Simulation summary

According to GGA-PBEsol, the (100) surface plane of Ag-In compound AgIn8 (space group I4/mmm, No. 139) (14.7-Å-thick slab) has a workfunction of 4.0 eV.